First-principles data

Crystal, Symmetry, Method, Result
B3Ba5FO9, No. 62, r²SCAN, degree of elongation of the equilibrium particle shape 1; flatness of the equilibrium crystal shape 1.172; percentage of total facet area from the dominant form in the equilibrium morphology 32 %; mean specific surface energy of the Wulff polyhedron 0.74 J m⁻²; formation energy E_f of 5 nm NPs -3.045 eV atom⁻¹; sphericity Ψ of the equilibrium particle shape 0.95
AsSc4Te3, No. 65, r²SCAN+rVV10, degree of elongation of the equilibrium particle shape 1.07; flatness of the equilibrium crystal shape 1.02; percentage of total facet area from the dominant form in the equilibrium morphology 68 %; mean specific surface energy of the Wulff polyhedron 0.60 J m⁻²; formation energy E_f of 5 nm NPs -1.282 eV atom⁻¹
La2N, No. 166, r²SCAN+D4, degree of elongation of the equilibrium particle shape 1; flatness of the equilibrium crystal shape 1.17; percentage of total facet area from the dominant form in the equilibrium morphology 34 %; mean specific surface energy of the Wulff polyhedron 0.81 J m⁻²; formation energy E_f of 5 nm NPs -0.885 eV atom⁻¹; sphericity Ψ of the equilibrium particle shape 0.96
N4TaTi3, No. 221, r²SCAN, degree of elongation of the equilibrium particle shape 1; flatness of the equilibrium crystal shape 1; percentage of total facet area from the dominant form in the equilibrium morphology 100 %; mean specific surface energy of the Wulff polyhedron 1.524 J m⁻²; formation energy E_f of 5 nm NPs -1.593 eV atom⁻¹